Computed values

According to r²SCAN+rVV10, rutile TiO2 with 2 Ti replaced by Dy and 1 oxygen vacancy in a supercell of 8 formula units (lowest arrangement found, stress-free, space group Imm2) (remark: not checked against measurements; 4f levels left out) has a share of O in the valence band edge of 0.99, a share of Ti in the conduction band edge of 0.93 and a share of O in the conduction band edge of 0.06.
At the ωB97M-V//r²SCAN+rVV10 level, the etch step (*O)Si(CH3)3 + HF(g) → *OH + SiF(CH3)3(g) (HF breaking the last Si-O back bond) on α-cristobalite SiO2(101) with 2.4 OSiMe3 and 2.4 OH per nm² (1.63 nm² cell) (remark: not checked against measurements) shows an adsorption energy before reaction (negative if bound) of -0.53 eV, a reaction energy (from the separated reactants to the separated products) of -0.23 eV, a reaction energy (from the separated reactants to the separated products, at the best site found) of -0.32 eV, a reaction energy (from the separated reactants to the adsorbed products, before desorption) of -0.83 eV and a desorption energy of the gaseous product of 0.60 eV.
According to PBEsol ΔSCF on HSE06 geometries, a Si atom (bonded to 4 O at 1.60 to 1.67 Å; 2.4 Å into the amorphous SiO2 from the interface at the N face (000-1) of GaN) in a stack of SiO2 on the polar faces of GaN (remark: atoms' shifts narrowly missed their lab check; one small model of the interface; the frozen core made Si's shifts 12% too large in test molecules) has a core-level Si 2p binding-energy shift (relative to the mean line inside the amorphous SiO2) of -0.89 eV, an initial-state part of the Si 2p shift (relative to the mean line inside the amorphous SiO2) of -0.57 eV and a final-state (screening) part of the Si 2p shift (relative to the mean line inside the amorphous SiO2) of -0.32 eV.
According to r²SCAN on r²SCAN+rVV10 geometries, a free-standing (112)-oriented anatase TiO2 film (I41/amd, 6 cation layers thick) (with 2 H2O taken up on each face per 29 Å² cell) (remark: not checked against measurements; these methods wrongly put other TiO2 phases below rutile) has an energy relative to the bulk rutile (P42/mnm) phase and free H2O at 0 K of -138.3 meV per cation and an energy of the crystal that it was cut from relative to the bulk rutile (P42/mnm) phase of -42.5 meV per cation.
At the TASK on r²SCAN geometries level, Ia-3 In2O3 with 4.8×10²⁰ Ga atoms/cm³ occupying 1.56% of the In positions (periodic array of neutral dopants, site beside 6 O, at the undoped r2SCAN lattice, site symmetry -3, no spin-orbit coupling) (remark: not checked against measurements) shows a calculated band gap of the undoped host of 2.666 eV.
According to LDA on PBEsol geometries, randomly placed interstitial H atoms in Co (space group P6_3/mmc, hexagonal) (6.2 per 100 lattice sites, begun with parallel moments) has a density of states at the Fermi level of 0.82 states/(eV atom).
At the HSE level, Hf-site In near the a-HfO2/a-InGaZn4O7 interface (1.1 Å into the amorphous HfO2 from interface 1, at a site bonded to 7 O) (remark: one site in one model; the glass itself may hold the carrier; this method missed its lab check) shows a transition level above valence band of amorphous InGaZn4O7 (0/-1) of 0.52 eV, a transition level below conduction band of amorphous InGaZn4O7 (0/-1) of 1.96 eV, a transition level above valence band of amorphous HfO2 (0/-1) of 0.25 eV and a transition level below conduction band of amorphous HfO2 (0/-1) of 5.30 eV.
At the LDA level, Sc,Nb-codoped polar orthorhombic ZrO2 (Pca2₁) with 3.12% Sc and 3.12% Nb on the cation sites (stress-free, one quasi-random Zr30ScNbO64 cell, single domain, axis 1 the long one and 3 along the polarization as counted from fluorite) (remark: not checked against measurements) shows an elastic constant C11 of 400 GPa, an elastic constant C22 of 391 GPa, an elastic constant C33 of 372 GPa, an elastic constant C23 of 132 GPa, an elastic constant C13 of 127 GPa and an elastic constant C12 of 164 GPa.
At the PBE0-D3(BJ)//ωB97X-D3(BJ) level, the process TiO(g) + e⁻ → Ti(g) + O⁺(g) + 2e⁻ (remark: not checked against measurements; a ground state's spin is unsure) shows a thermochemical threshold energy at 0 K of 20.75 eV.
At the HISS level, a Si dangling bond back-bonded to three Si atoms near the HfO2/Si(001) interface (0.6 Å into the Si from interface 1, the upper (001) face of Si against HfO2, total charge 0, reaction: Si• + H2O → Si-OH + H) (remark: one path at one site in one model; the released atom ends up bonded, not free; an end point may not be fully relaxed; not checked against measurements) shows an energy of the initial state relative to the neutral dangling bond alone and H2O in the gas of -0.11 eV and an energy of the final state relative to the neutral dangling bond alone and H2O in the gas of 0.31 eV.
According to r²SCAN, the Pt–vacancy pair in hcp Ru (in the lowest form on its migration path) (remark: a rival form or path lies close; the same calculation in PBEsol missed its lab check) has a relaxation volume of -2.5 Å³.
According to ωB97M-V/SMD//B3LYP-D4, the aqueous cleavage of the Si-Cl bond of Si(OSiH3)2(OH)-Cl (a cluster model of SiO2 with leftover Cl) by acid hydrolysis with H3O⁺ (3 further explicit waters, etchant at 1 mol/L, associative path) (remark: this method missed its lab check; probably too high, as the hydronium must stay beside the bond) has a Gibbs energy of the reactant complex relative to the separated reactants (25 °C) of 38.7 kJ/mol, a Gibbs energy of the first transition state relative to the separated reactants (Si-O forms, 25 °C) of 64.6 kJ/mol, a Gibbs energy of the intermediate relative to the separated reactants (adduct, 25 °C) of 57.5 kJ/mol, a Gibbs energy of the second transition state relative to the separated reactants (Si-Cl breaks and H transfer, 25 °C) of 69.6 kJ/mol and a Gibbs energy of the product complex relative to the separated reactants (25 °C) of 31.6 kJ/mol.
At the PBE0-D3(BJ) level, gaseous GaH2(NiPr2) shows a dipole moment of 1.02 D, a HOMO energy of -6.24 eV, a calculated HOMO-LUMO gap of 5.40 eV, a zero-point energy of 548.0 kJ/mol, a standard entropy at 298 K of 432 J/(mol K) and a harmonic wavenumber of the strongest infrared band of 2002 cm-1.
According to r²SCAN-D4//ωB97X-D3(BJ), cleavage of the AlH(NCO)–H bond in gas-phase AlH2(NCO) (remark: not checked against measurements) has a bond dissociation energy at 0 K of 3.41 eV.
According to RPBE//rev-vdW-DF2, Al(dmap)Cl2 adsorbed on Al-terminated θ-CuAl2(001) (dmap: 1-dimethylamino-2-propoxide) (remark: the same calculation in rev-vdW-DF2 missed its lab check) has an adsorption energy (negative if bound) of -0.47 eV and a formation energy (against Al(s), CH4(g), H2O(g), NH3(g), HCl(g) and H2(g)) of 1.63 eV.
At the HSE level, C at the La position in hexagonal La2O3 (space group P-3m1, trigonal) (charge +3, spin 1, about C1 symmetry, nucleus: C with 3 O at 1.28 to 1.31 Å and 2 La at 3.10 to 3.21 Å, part of the defect, 3.82 Å from the atom with the most spin) (remark: a lower, rearranged state exists; not fully relaxed) shows an isotropic ¹³C hyperfine coupling a of -1.73 MHz, an axial ¹³C hyperfine coupling b (A∥ = a + 2b) of 0.33 MHz, a net spin on the atom (in its Voronoi cell) of -0.002 electrons and a net p spin on the atom (in its PAW sphere) of -0.002 electrons.
According to CCSD(T)//ωB97X-D3(BJ), the gas-phase dissociative electron attachment e⁻ + AlH2Cl → AlHCl + H⁻ (remark: not checked against measurements) has a thermochemical threshold energy at 0 K of 2.86 eV.
At the r²SCAN+rVV10 level, antipolar o-HfO2 (Pbca) with 12.5% of cation sites occupied by La and 6.25% by Mo (stress-free, one quasi-random Hf26La4Mo2O64 cell) shows a volume per cation site of 34.39 Å³.
At the r²SCAN+rVV10 level, Mo(CO)6 adsorbed on a full inhibitor layer of iodoethane (bound by EtI → C2H4* + I* + ½ H2; 2.7 per nm²) on bare (110) face of tungsten (1.48 nm² cell) shows a shortest distance from the molecule's O to an inhibitor's H of 2.49 Å, a height of the precursor's Mo above the undisturbed layer's top heavy atom of 3.9 Å and a net Bader charge of the adsorbed molecule of -0.04 e.
At the PBE0-D4//rev-vdW-DF2 level, solid W(C4H6)3 (C4H6 has SMILES C=CC=C) (molecular crystal, space group P63/m, 2 formula units per primitive cell, hypothetical packing copied from the Mo analogue, an ordered model of a disordered crystal) (remark: the same calculation in rev-vdW-DF2 missed its lab check on differences between like compounds; melting and decomposition are ignored; this method overstates metal-organics' vapor pressures, on average over tenfold) shows a log10 of the vapor pressure in Pa (25 °C) of 0.8, a log10 of the vapor pressure in Pa (75 °C) of 2.8, a log10 of the vapor pressure in Pa (125 °C) of 4.2, a log10 of the vapor pressure in Pa (175 °C) of 5.3 and a sublimation temperature at a vapor pressure of 1 Torr of 330 K.
At the ωB97X-D3(BJ) level, the transition state for formation of Zn(SiCl3)(C2H5) and C2H6 from Zn(C2H5)2 and SiHCl3 by homogeneous vapor-phase silylation (singlet path) shows a Zn-C distance (breaking bond) of 2.13 Å, a Zn-C Mayer bond order (breaking bond) of 0.59, a H-Si distance (breaking bond) of 1.85 Å, a H-Si Mayer bond order (breaking bond) of 0.53, a Zn-Si distance (forming bond) of 2.99 Å and a Zn-Si Mayer bond order (forming bond) of 0.00.
At the HISS level, Co at the Hf position in HfZrO4 (space group Pc, monoclinic) (net spin 5 μB at charge 0 and 4 μB at charge -1) (remark: the same atoms are lower as another defect) shows a mass-weighted displacement ΔQ between the charge states (0/-1) of 3.19 amu^½ Å and a largest displacement of an atom between the charge states (0/-1) of 0.25 Å.
According to HSE, Mg on Si's site in beta-Si3N4 (space group P63/m) (charge 0, spin 1, about Cs symmetry, nucleus: N with 3 Si at 1.72 to 1.74 Å, 5.58 Å from the atom with the most spin, mean of 2 alike) has a net p spin on the atom (in its PAW sphere) of 0.023 electrons.
According to r²SCAN+rVV10, an unsupported (01-12) slab of corundum-type α-Al2O3 (space group R-3c) containing 8 cation layers (indexed on a 4.8 × 4.8 × 13.0 Å cell, with 1 H2O taken up on each face per 24 Å² cell) (remark: not checked against measurements) has a mean bond length in cation layer 1 (counted from the surface, mean of both faces) of 1.876 Å, a mean bond length in cation layer 2 (counted from the surface, mean of both faces) of 1.905 Å, a mean bond length in cation layer 3 (counted from the surface, mean of both faces) of 1.896 Å and a mean bond length in cation layer 4 (counted from the surface, mean of both faces) of 1.899 Å.